Relaxed structures from a DFT study of Al(MeCp)I2 adsorbed on Al-terminated D023-ZrAl3(110)

They can include metastable forms and reference structures, such as a clean host or a free molecule. Learned potentials proposed many of the starting structures, and made any amorphous part.

A slab (Al67C6H7I2Zr18), relaxed in rev-vdW-DF2 with the first 48 atoms held:
100
Lattice="12.1265 0 0 -0.2084 12.1247 0 0 0 25" pbc="T T F"
Al 6.063 0 6
Al 0.993 1.01 6
Al 8.05 2.021 6
Al 2.979 3.031 6
Al 10.036 4.042 6
Al 4.966 5.052 6
Al -0.104 6.062 6
Al 6.952 7.073 6
Al 1.882 8.083 6
Al 8.938 9.094 6
Al 3.869 10.104 6
Al 10.925 11.114 6
Al 3.529 0.505 7.417
Zr 10.662 1.439 7.417
Zr 5.437 2.602 7.417
Al 0.444 3.537 7.417
Al 7.502 4.546 7.417
Zr 2.508 5.481 7.417
Zr 9.41 6.644 7.417
Al 4.416 7.579 7.417
Al 11.474 8.588 7.417
Zr 6.481 9.523 7.417
Zr 1.256 10.685 7.417
Al 8.389 11.62 7.417
Al 6.063 0 8.834
Al 0.993 1.01 8.834
Al 8.05 2.021 8.834
Al 2.979 3.031 8.834
Al 10.036 4.042 8.834
Al 4.966 5.052 8.834
Al -0.104 6.062 8.834
Al 6.952 7.073 8.834
Al 1.882 8.083 8.834
Al 8.938 9.094 8.834
Al 3.869 10.104 8.834
Al 10.925 11.114 8.834
Zr 3.451 0.581 10.25
Al 10.584 1.516 10.25
Al 5.515 2.525 10.25
Zr 0.522 3.46 10.25
Zr 7.423 4.623 10.25
Al 2.43 5.558 10.25
Al 9.488 6.567 10.25
Zr 4.495 7.502 10.25
Zr 11.396 8.665 10.25
Al 6.403 9.599 10.25
Al 1.334 10.608 10.25
Zr 8.467 11.543 10.25
Al 6.053 0.003 11.561
Al 8.051 2.024 11.583
Al 10.032 4.039 11.581
Al 12.019 6.072 11.561
Al 1.884 8.091 11.597
Al 3.861 10.103 11.594
Al 1.013 1.012 11.706
Al 2.972 3.021 11.713
Al 4.978 5.071 11.718
Al 6.932 7.059 11.72
Al 8.944 9.099 11.707
Al 10.921 11.093 11.707
Zr 10.671 1.433 13.018
Zr 5.455 2.605 13.04
Zr 2.492 5.49 13.033
Zr 9.408 6.625 13.04
Zr 6.466 9.541 13.034
Zr 1.247 10.689 13.162
Al 3.503 0.567 13.373
Al 0.516 3.457 13.411
Al 7.428 4.619 13.42
Al 4.448 7.548 13.428
Al 11.406 8.615 13.394
Al 8.462 11.555 13.399
Al 6.104 0.031 14.207
Al 8.072 2.032 14.227
Al 10.028 4.019 14.225
Al 11.996 6.018 14.203
Al 1.857 8.014 14.33
Al 3.935 10.143 14.325
Al 2.99 3.035 14.524
Al 4.959 5.077 14.541
Al 6.929 7.079 14.543
Al 8.923 9.084 14.506
Al 1.019 1.041 14.596
Al 10.872 11.107 14.594
Al 1.484 10.453 15.952
H 11.761 2.173 16.623
H 9.837 0.288 16.691
C 10.893 0.113 16.896
C 11.921 1.125 16.874
I 1.492 7.826 17.093
I 4.04 10.812 17.09
C 0.965 0.565 17.383
H 10.822 8.934 17.409
C 11.215 11.066 17.452
H 1.909 1.08 17.553
H 9.374 9.968 17.597
C 0.505 11.292 17.682
C 10.436 9.86 17.864
H 1.067 10.746 18.443
H 10.503 9.727 18.956

A slab (Al67C6H7I2Zr18), relaxed in rev-vdW-DF2 with the first 48 atoms held:
100
Lattice="12.1265 0 0 -0.2084 12.1247 0 0 0 25" pbc="T T F"
Al 6.063 0 6
Al 0.993 1.01 6
Al 8.05 2.021 6
Al 2.979 3.031 6
Al 10.036 4.042 6
Al 4.966 5.052 6
Al -0.104 6.062 6
Al 6.952 7.073 6
Al 1.882 8.083 6
Al 8.938 9.094 6
Al 3.869 10.104 6
Al 10.925 11.114 6
Al 3.529 0.505 7.417
Zr 10.662 1.439 7.417
Zr 5.437 2.602 7.417
Al 0.444 3.537 7.417
Al 7.502 4.546 7.417
Zr 2.508 5.481 7.417
Zr 9.41 6.644 7.417
Al 4.416 7.579 7.417
Al 11.474 8.588 7.417
Zr 6.481 9.523 7.417
Zr 1.256 10.685 7.417
Al 8.389 11.62 7.417
Al 6.063 0 8.834
Al 0.993 1.01 8.834
Al 8.05 2.021 8.834
Al 2.979 3.031 8.834
Al 10.036 4.042 8.834
Al 4.966 5.052 8.834
Al -0.104 6.062 8.834
Al 6.952 7.073 8.834
Al 1.882 8.083 8.834
Al 8.938 9.094 8.834
Al 3.869 10.104 8.834
Al 10.925 11.114 8.834
Zr 3.451 0.581 10.25
Al 10.584 1.516 10.25
Al 5.515 2.525 10.25
Zr 0.522 3.46 10.25
Zr 7.423 4.623 10.25
Al 2.43 5.558 10.25
Al 9.488 6.567 10.25
Zr 4.495 7.502 10.25
Zr 11.396 8.665 10.25
Al 6.403 9.599 10.25
Al 1.334 10.608 10.25
Zr 8.467 11.543 10.25
Al 8.056 2.023 11.595
Al 10.035 4.035 11.596
Al -0.103 6.054 11.557
Al 1.884 8.085 11.568
Al 3.867 10.102 11.581
Al 5.865 12.122 11.56
Al 0.997 1.029 11.713
Al 2.972 3.023 11.709
Al 4.986 5.065 11.719
Al 6.941 7.055 11.72
Al 8.948 9.105 11.715
Al 10.902 11.109 11.719
Zr 5.446 2.584 13.034
Zr 2.51 5.496 13.039
Zr 9.427 6.637 13.033
Zr 6.465 9.521 13.04
Zr 1.244 10.694 13.035
Zr 10.659 1.444 13.136
Al 3.447 0.575 13.417
Al 0.512 3.498 13.388
Al 7.471 4.576 13.426
Al 4.496 7.501 13.424
Al 11.402 8.664 13.417
Al 8.421 11.559 13.371
Al -0.078 6.102 14.2
Al 1.895 8.097 14.199
Al 3.85 10.093 14.223
Al 5.813 12.096 14.204
Al 7.979 1.985 14.327
Al 10.066 4.109 14.328
Al 2.988 3.042 14.516
Al 4.992 5.044 14.543
Al 6.962 7.047 14.543
Al 8.929 9.094 14.53
Al 1.029 1 14.617
Al 10.912 11.081 14.592
Al 10.438 1.667 15.917
H 1.166 9.256 16.549
H 2.13 11.873 16.904
I 7.872 1.416 17.081
I 10.596 4.337 17.054
H 11.625 8.911 17.083
C 1.071 12.032 17.108
C 0.393 9.52 17.287
C 0.095 10.983 17.26
C 0.669 1.137 17.359
H 1.163 2.106 17.427
C 11.385 0.904 17.619
C 11.001 11.587 17.552
H 10.071 11.066 17.78
H 0.779 9.232 18.279
H 10.843 1.504 18.355

A slab (Al67C6H7I2Zr18), relaxed in rev-vdW-DF2 with the first 48 atoms held:
100
Lattice="12.1265 0 0 -0.2084 12.1247 0 0 0 25" pbc="T T F"
Al 6.063 0 6
Al 0.993 1.01 6
Al 8.05 2.021 6
Al 2.979 3.031 6
Al 10.036 4.042 6
Al 4.966 5.052 6
Al -0.104 6.062 6
Al 6.952 7.073 6
Al 1.882 8.083 6
Al 8.938 9.094 6
Al 3.869 10.104 6
Al 10.925 11.114 6
Al 3.529 0.505 7.417
Zr 10.662 1.439 7.417
Zr 5.437 2.602 7.417
Al 0.444 3.537 7.417
Al 7.502 4.546 7.417
Zr 2.508 5.481 7.417
Zr 9.41 6.644 7.417
Al 4.416 7.579 7.417
Al 11.474 8.588 7.417
Zr 6.481 9.523 7.417
Zr 1.256 10.685 7.417
Al 8.389 11.62 7.417
Al 6.063 0 8.834
Al 0.993 1.01 8.834
Al 8.05 2.021 8.834
Al 2.979 3.031 8.834
Al 10.036 4.042 8.834
Al 4.966 5.052 8.834
Al -0.104 6.062 8.834
Al 6.952 7.073 8.834
Al 1.882 8.083 8.834
Al 8.938 9.094 8.834
Al 3.869 10.104 8.834
Al 10.925 11.114 8.834
Zr 3.451 0.581 10.25
Al 10.584 1.516 10.25
Al 5.515 2.525 10.25
Zr 0.522 3.46 10.25
Zr 7.423 4.623 10.25
Al 2.43 5.558 10.25
Al 9.488 6.567 10.25
Zr 4.495 7.502 10.25
Zr 11.396 8.665 10.25
Al 6.403 9.599 10.25
Al 1.334 10.608 10.25
Zr 8.467 11.543 10.25
Al 6.062 -0.001 11.58
Al 8.046 2.032 11.56
Al 10.038 4.048 11.594
Al 12.015 6.061 11.597
Al 1.874 8.084 11.558
Al 3.87 10.106 11.567
Al 1.006 1.031 11.719
Al 2.962 3.02 11.72
Al 4.977 5.062 11.716
Al 6.947 7.05 11.72
Al 8.957 9.098 11.713
Al 10.918 11.108 11.707
Zr 10.644 1.45 13.033
Zr 5.435 2.587 13.04
Zr 2.502 5.499 13.033
Zr 6.49 9.512 13.034
Zr 1.272 10.688 13.039
Zr 9.415 6.641 13.137
Al 3.45 0.584 13.424
Al 0.475 3.508 13.426
Al 7.44 4.577 13.368
Al 4.494 7.51 13.419
Al 11.433 8.657 13.392
Al 8.461 11.541 13.415
Al 8.021 1.979 14.204
Al 1.921 8.11 14.201
Al 3.882 10.118 14.199
Al 5.844 12.108 14.222
Al 10 3.971 14.326
Al -0.038 6.093 14.331
Al 0.985 1.038 14.542
Al 2.953 3.042 14.544
Al 4.968 5.045 14.534
Al 10.936 11.127 14.511
Al 6.921 7.061 14.59
Al 8.925 9.132 14.621
Al 9.634 6.421 15.919
H 5.143 9.514 16.544
H 7.769 10.466 16.881
I 9.4 3.865 17.082
I 0.199 6.586 17.053
H 4.783 7.866 17.128
C 7.919 9.406 17.09
C 6.861 8.444 17.275
C 5.402 8.759 17.304
C 9.146 8.787 17.34
H 10.121 9.27 17.388
C 7.455 7.224 17.582
C 8.899 7.385 17.627
H 6.927 6.303 17.827
H 5.124 9.177 18.286
H 9.508 6.845 18.358

A slab (Al67C6H7I2Zr18), relaxed in rev-vdW-DF2 with the first 48 atoms held:
100
Lattice="12.1265 0 0 -0.2084 12.1247 0 0 0 25" pbc="T T F"
Al 6.063 0 6
Al 0.993 1.01 6
Al 8.05 2.021 6
Al 2.979 3.031 6
Al 10.036 4.042 6
Al 4.966 5.052 6
Al -0.104 6.062 6
Al 6.952 7.073 6
Al 1.882 8.083 6
Al 8.938 9.094 6
Al 3.869 10.104 6
Al 10.925 11.114 6
Al 3.529 0.505 7.417
Zr 10.662 1.439 7.417
Zr 5.437 2.602 7.417
Al 0.444 3.537 7.417
Al 7.502 4.546 7.417
Zr 2.508 5.481 7.417
Zr 9.41 6.644 7.417
Al 4.416 7.579 7.417
Al 11.474 8.588 7.417
Zr 6.481 9.523 7.417
Zr 1.256 10.685 7.417
Al 8.389 11.62 7.417
Al 6.063 0 8.834
Al 0.993 1.01 8.834
Al 8.05 2.021 8.834
Al 2.979 3.031 8.834
Al 10.036 4.042 8.834
Al 4.966 5.052 8.834
Al -0.104 6.062 8.834
Al 6.952 7.073 8.834
Al 1.882 8.083 8.834
Al 8.938 9.094 8.834
Al 3.869 10.104 8.834
Al 10.925 11.114 8.834
Zr 3.451 0.581 10.25
Al 10.584 1.516 10.25
Al 5.515 2.525 10.25
Zr 0.522 3.46 10.25
Zr 7.423 4.623 10.25
Al 2.43 5.558 10.25
Al 9.488 6.567 10.25
Zr 4.495 7.502 10.25
Zr 11.396 8.665 10.25
Al 6.403 9.599 10.25
Al 1.334 10.608 10.25
Zr 8.467 11.543 10.25
Al 6.064 0.007 11.596
Al 8.043 2.019 11.595
Al 10.026 4.045 11.56
Al -0.103 6.064 11.581
Al 1.88 8.082 11.568
Al 3.867 10.113 11.558
Al 1.001 1.019 11.71
Al 2.975 3.013 11.713
Al 4.988 5.058 11.718
Al 6.943 7.062 11.715
Al 8.95 9.112 11.72
Al 10.905 11.102 11.72
Zr 10.653 1.458 13.034
Zr 2.52 5.473 13.035
Zr 9.427 6.646 13.04
Zr 6.464 9.531 13.034
Zr 1.255 10.671 13.039
Zr 5.44 2.599 13.135
Al 3.462 0.544 13.387
Al 0.525 3.467 13.417
Al 7.47 4.609 13.372
Al 4.488 7.503 13.415
Al 11.395 8.665 13.424
Al 8.42 11.591 13.428
Al 10.078 4.071 14.204
Al -0.085 6.074 14.223
Al 1.87 8.069 14.2
Al 3.843 10.065 14.2
Al 8.119 2.057 14.327
Al 5.824 12.059 14.329
Al 0.986 1.001 14.517
Al 6.962 7.074 14.53
Al 8.929 9.12 14.544
Al 10.899 11.123 14.543
Al 2.943 3.041 14.614
Al 4.979 5.088 14.594
Al 5.662 2.383 15.918
H 2.547 6.932 16.604
H 1.643 4.333 16.909
H 4.259 7.287 16.966
I 8.232 2.634 17.079
C 2.702 4.171 17.109
I 5.288 11.852 17.059
C 3.682 5.218 17.244
C 3.389 6.684 17.269
H 2.813 1.975 17.444
C 3.31 2.942 17.366
C 4.904 4.612 17.532
C 4.723 3.173 17.614
H 5.837 5.132 17.751
H 3.103 6.993 18.288
H 5.269 2.579 18.354

A slab (Al67C6H7I2Zr18), relaxed in rev-vdW-DF2 with the first 48 atoms held:
100
Lattice="12.1265 0 0 -0.2084 12.1247 0 0 0 25" pbc="T T F"
Al 6.063 0 6
Al 0.993 1.01 6
Al 8.05 2.021 6
Al 2.979 3.031 6
Al 10.036 4.042 6
Al 4.966 5.052 6
Al -0.104 6.062 6
Al 6.952 7.073 6
Al 1.882 8.083 6
Al 8.938 9.094 6
Al 3.869 10.104 6
Al 10.925 11.114 6
Al 3.529 0.505 7.417
Zr 10.662 1.439 7.417
Zr 5.437 2.602 7.417
Al 0.444 3.537 7.417
Al 7.502 4.546 7.417
Zr 2.508 5.481 7.417
Zr 9.41 6.644 7.417
Al 4.416 7.579 7.417
Al 11.474 8.588 7.417
Zr 6.481 9.523 7.417
Zr 1.256 10.685 7.417
Al 8.389 11.62 7.417
Al 6.063 0 8.834
Al 0.993 1.01 8.834
Al 8.05 2.021 8.834
Al 2.979 3.031 8.834
Al 10.036 4.042 8.834
Al 4.966 5.052 8.834
Al -0.104 6.062 8.834
Al 6.952 7.073 8.834
Al 1.882 8.083 8.834
Al 8.938 9.094 8.834
Al 3.869 10.104 8.834
Al 10.925 11.114 8.834
Zr 3.451 0.581 10.25
Al 10.584 1.516 10.25
Al 5.515 2.525 10.25
Zr 0.522 3.46 10.25
Zr 7.423 4.623 10.25
Al 2.43 5.558 10.25
Al 9.488 6.567 10.25
Zr 4.495 7.502 10.25
Zr 11.396 8.665 10.25
Al 6.403 9.599 10.25
Al 1.334 10.608 10.25
Zr 8.467 11.543 10.25
Al 6.06 0.001 11.587
Al 8.045 2.032 11.555
Al 10.049 4.046 11.612
Al 12.019 6.067 11.572
Al 1.87 8.078 11.587
Al 3.868 10.107 11.584
Al 1.011 1.033 11.716
Al 2.966 3.021 11.719
Al 4.971 5.064 11.712
Al 6.939 7.047 11.735
Al 8.949 9.095 11.698
Al 10.928 11.117 11.681
Zr 10.648 1.453 13.037
Zr 5.441 2.592 13.043
Zr 2.5 5.489 13.023
Zr 6.479 9.518 13.048
Zr 1.277 10.689 13.039
Zr 9.429 6.624 13.117
Al 11.431 8.663 13.333
Al 3.464 0.577 13.418
Al 0.478 3.495 13.425
Al 7.435 4.584 13.381
Al 4.45 7.527 13.377
Al 8.468 11.549 13.393
Al 8.031 1.985 14.179
Al 3.889 10.12 14.237
Al 5.857 12.116 14.24
Al -0.069 6.072 14.27
Al 1.917 8.125 14.308
Al 10.01 3.976 14.37
Al 1 1.031 14.544
Al 2.961 3.04 14.543
Al 4.961 5.076 14.528
Al 10.956 11.136 14.466
Al 6.888 7.09 14.56
Al 8.882 9.138 14.586
Al 9.592 6.636 15.84
H 6.233 3.187 16.643
H 9.266 2.25 16.797
I 1.028 7.033 16.764
H 11.36 3.91 16.924
C 9.217 3.312 17.043
C 10.312 4.181 17.06
I 9.316 9.084 17.305
C 8.044 4.001 17.499
C 9.841 5.477 17.532
C 6.679 3.408 17.63
C 8.424 5.296 17.824
H 10.482 6.12 18.143
H 6.71 2.456 18.183
H 5.998 4.089 18.159
H 7.772 6.063 18.242
